Calculated properties

- TiCu2Ga (space group F-43m): HSE06 calculated band gap 0.00 eV
- AlAsSiS (space group P3m1): LDA calculated band gap 0.96 eV
- LaZr2Ga2 (space group I4/mmm): LAK calculated band gap 0.00 eV
- AgTi (space group P-6m2): optB88-vdW calculated band gap 0.00 eV
- InAl3Sb4 (space group I4/mmm): HSE06 calculated band gap 0.00 eV
- monoclinic BaBiO3 (space group C2/m): HSE06 calculated band gap 0.92 eV
- CaS3 (space group Aea2), -2.25% (001) biaxial strain: HSE06 calculated band gap 1.97 eV
- InAlTe3 (space group C2/m): RS-DDH calculated band gap 0.77 eV
- Ba2TeCl2 (space group P-3m1): WC calculated band gap 2.83 eV
- CsZnP (space group P6_3/mmc): PBEsol+D3 calculated band gap 0.44 eV
- Mg3Zn4O7 (space group R3m), +1% biaxial strain in the (0001) plane: r2SCAN calculated band gap 1.75 eV
- BaMnSn (space group P4/nmm): TASK calculated band gap 0.00 eV
- CuNb2Sb3 (space group P-4m2), -1.5% uniaxial strain along [001]: MN12-SX calculated band gap 0.00 eV
- Cs2TiCl4Br2 (space group C2/m), on the lattice of Cs2HfCl4Br2: HSE06 calculated band gap 3.22 eV
- Ba4H4ICl3 (space group I4mm): r2SCAN calculated band gap 3.65 eV
- Al3InAs4 (space group P-43m): HSE06 calculated band gap 2.17 eV